{"formula": "NaLiZn3Ge3P4S4", "sg": "P-4", "xc": "HSE06 hybrid DFT", "theoretical smallest direct band-gap energy E_g,dir [eV]": 2.41, "volumetric mass density [g/cm3]": 3.44, "signed distance to the hull of all other phases (positive above) [meV per atom]": 40}
{"formula": "LiAlSi7As2", "sg": "P63mc", "xc": "HSE06 hybrid DFT", "theoretical smallest direct band-gap energy E_g,dir [eV]": 0.50}
{"formula": "PO2F (phosphenic fluoride)", "sg": "Pna21", "xc": "HSE06 hybrid DFT", "theoretical smallest direct band-gap energy E_g,dir [eV]": 7.73, "volumetric mass density [g/cm3]": 2.26, "signed distance to the hull of all other phases (positive above) [meV per atom]": 10}
{"formula": "Sc2PdPtBiSb", "sg": "I212121", "xc": "HSE06 hybrid DFT", "theoretical smallest direct band-gap energy E_g,dir [eV]": 0.52, "theoretical band gap including spin-orbit coupling [eV]": 0.26, "volumetric mass density [g/cm3]": 9.16, "signed distance to the hull of all other phases (positive above) [meV per atom]": 8}
{"formula": "Bi12TiO20", "sg": "I23", "xc": "HSE06 hybrid DFT", "theoretical smallest direct band-gap energy E_g,dir [eV]": 4.01, "volumetric mass density [g/cm3]": 8.90, "signed distance to the hull of all other phases (positive above) [meV per atom]": 0, "expt.": "density 9.1 g/cm³ (sillenite, single crystal, pycnometry)"}
{"formula": "Rb3Ag2GaS4", "sg": "Pna21", "xc": "HSE06 hybrid DFT", "theoretical smallest direct band-gap energy E_g,dir [eV]": 3.07}
{"formula": "Cd2SnSiP4", "sg": "I-4", "xc": "r2SCANh", "theoretical smallest direct band-gap energy E_g,dir [eV]": 2.11, "theoretical band gap including spin-orbit coupling [eV]": 2.10, "volumetric mass density [g/cm3]": 4.44, "signed distance to the hull of all other phases (positive above) [meV per atom]": 4}
{"formula": "PbSn3Se4", "sg": "R3m", "xc": "HSE06 hybrid DFT", "theoretical smallest direct band-gap energy E_g,dir [eV]": 0.20}
{"formula": "CdAl2SiN4", "sg": "Pnma", "xc": "HSE06 hybrid DFT", "theoretical smallest direct band-gap energy E_g,dir [eV]": 3.97, "theoretical band gap including spin-orbit coupling [eV]": 3.89}
{"formula": "CuRuO2", "sg": "P21/m", "xc": "r2SCAN+U", "theoretical smallest direct band-gap energy E_g,dir [eV]": 0.78}
{"formula": "NiP4F12", "sg": "I-43m", "xc": "HSE06 hybrid DFT", "theoretical smallest direct band-gap energy E_g,dir [eV]": 6.39}
{"formula": "Bi2O3 (bismuth oxide)", "sg": "C2/m", "xc": "r2SCANh", "theoretical smallest direct band-gap energy E_g,dir [eV]": 2.25, "theoretical band gap including spin-orbit coupling [eV]": 1.76, "volumetric mass density [g/cm3]": 9.78, "signed distance to the hull of all other phases (positive above) [meV per atom]": 108, "expt.": "Bi2O3 (monoclinic, P21/c): density 9.04 g/cm³; Bi2O3 (phase not stated): band gap 2.8 eV (300 K, direct); Bi2O3 (β, tetragonal, P-421c): band gap 2.58 eV"}
{"formula": "Ag2SiTe3", "sg": "Cc", "xc": "r2SCAN meta-GGA", "theoretical smallest direct band-gap energy E_g,dir [eV]": 0.61}
{"formula": "rutile hafnium oxide", "xc": "HSEsol", "theoretical smallest direct band-gap energy E_g,dir [eV]": 5.61, "volumetric mass density [g/cm3]": 9.44, "signed distance to the hull of all other phases (positive above) [meV per atom]": 56, "expt.": "HfO2 (phase not stated): smallest direct gap 5.9 eV; HfO2 (tetragonal, P42/nmc): density 10.01 g/cm³ (theoretical density)"}
{"formula": "LiCuF4", "sg": "I4/mcm", "xc": "HSE06 hybrid DFT", "theoretical smallest direct band-gap energy E_g,dir [eV]": 3.72}
{"formula": "Rb2SnSiTe4", "sg": "P21/c", "xc": "HSE06 hybrid DFT", "theoretical smallest direct band-gap energy E_g,dir [eV]": 1.84}
{"formula": "ZnPtO2", "sg": "P-4m2", "xc": "HSE06 hybrid DFT", "theoretical smallest direct band-gap energy E_g,dir [eV]": 1.77, "volumetric mass density [g/cm3]": 9.83, "signed distance to the hull of all other phases (positive above) [meV per atom]": 44}
{"formula": "MgBeC", "sg": "R3m", "xc": "HSE06 hybrid DFT", "theoretical smallest direct band-gap energy E_g,dir [eV]": 1.46}
{"formula": "P2O5 (phosphorus pentoxide)", "sg": "C2/c", "xc": "PBE0", "theoretical smallest direct band-gap energy E_g,dir [eV]": 7.67, "volumetric mass density [g/cm3]": 3.57, "signed distance to the hull of all other phases (positive above) [meV per atom]": 64, "expt.": "P2O5 (H-form, R3c): density 2.3 g/cm³"}
{"formula": "Mg5HgS6", "sg": "C2/c", "xc": "HSE06 hybrid DFT", "theoretical smallest direct band-gap energy E_g,dir [eV]": 2.28}
{"formula": "SrTa2O6 (strontium metatantalate)", "sg": "P-31m", "xc": "HSE06 hybrid DFT", "theoretical smallest direct band-gap energy E_g,dir [eV]": 6.06, "theoretical band gap including spin-orbit coupling [eV]": 6.01, "expt.": "SrTa2O6 (orthorhombic, Pnma): band gap 4.4 eV"}
{"formula": "NaNbO2", "sg": "P63/mmc", "xc": "HSE06 hybrid DFT", "theoretical smallest direct band-gap energy E_g,dir [eV]": 2.45, "theoretical band gap including spin-orbit coupling [eV]": 2.26, "volumetric mass density [g/cm3]": 5.68, "signed distance to the hull of all other phases (positive above) [meV per atom]": -83}
{"formula": "BaTa2O6 (barium metatantalate)", "sg": "P-31m", "xc": "r2SCANh", "theoretical smallest direct band-gap energy E_g,dir [eV]": 5.89, "theoretical band gap including spin-orbit coupling [eV]": 5.71, "volumetric mass density [g/cm3]": 7.04, "signed distance to the hull of all other phases (positive above) [meV per atom]": 16, "expt.": "BaTa2O6 (hexagonal, P6/mmm): density 7.65 g/cm³ (experimental density); BaTa2O6 (orthorhombic): band gap 4.1 eV; BaTa2O6 (tetragonal, P4/mbm): band gap 3.8 eV"}
{"formula": "Cs3KHf2O6", "sg": "P-1", "xc": "r2SCAN meta-GGA", "theoretical smallest direct band-gap energy E_g,dir [eV]": 4.53}